## rhombohedral AlLaO<sub>3</sub> (R-3c, #167), ruthenium substituting for aluminum, x_Ru = 12.5%
r²SCAN results
lattice constant a: 5.420 Å
lattice constant c: 13.13 Å
mean distance from the doped site to its 6 nearest neighbours: 2.019 Å
change in volume per atom: 2.100 %

## CdZn4SeTe4 (Imm2)
HSEsol results
calculated smallest direct gap: 1.806 eV

## hexagonal Zn<sub>6</sub>Pt<sub>3</sub>Ba<sub>2</sub> (P-62m, #189), (10-10) surface plane, slab thickness = 20.3 Å
HISS results
work function: 2.81 eV

## orthorhombic SnCdAsSb (I2<sub>1</sub>2<sub>1</sub>2<sub>1</sub>, #24)
PET-MAD-S 1.6 (machine-learned potential) results
formation energy: -0.12 eV per atom

## hexagonal Al<sub>3</sub>RuTa<sub>2</sub> (P6<sub>3</sub>/mmc, #194)
PBEsol results
formation energy: -0.41 eV per atom

## orthorhombic MoW<sub>2</sub>NbTe<sub>8</sub> (Pmm2, #25), antimony substituting for tellurium (next to 1 Nb and 2 W), 1 of 16 replaced
PET-MAD-S 1.6 (machine-learned potential) results
remark: doubtful: it includes the strain energy of another functional's geometry
substitution energy: 1.15 eV

## orthorhombic V<sub>3</sub>C (Pmmn, #59), neutral missing carbon atom, 32-atom host supercell, C-rich regime
r²SCAN+D3(BJ)-ATM results
remark: doubtful: it includes the strain energy of another functional's geometry
formation energy: 2.32 eV

## tetragonal Pt<sub>5</sub>Ru<sub>3</sub> (P4/mmm, #123), (110) surface plane, slab thickness = 7.7 Å
PBEsol results
surface energy: 2.65 J/m²

## Mn2CoNi (I-4m2)
PBEsol results
remark: doubtful
volume: 10.7 Å³ per atom

## MgBeZn2O4 (I-42m), neutral Be-on-Zn antisite, 40-atom cell
LAK results
calculated widest gap near the Fermi level: 3.138 eV
calculated gap between filled and empty levels: 3.138 eV

## tetragonal PdY<sub>2</sub>Ca (P4/mmm, #123), neutral missing calcium atom, 32-atom supercell
PBEsol results
density of states within about 0.4 eV of the Fermi level: 1.121 states/eV per atom

## monoclinic Nb<sub>2</sub>Te<sub>3</sub> (C2/m, #12)
PBEsol results
lattice constant a: 14.92 Å
lattice constant b: 3.643 Å
lattice constant c: 10.51 Å
density: 7.973 g/cm³
mean distance to the nearest neighbour: 2.772 Å
β of the conventional cell: 124.0 °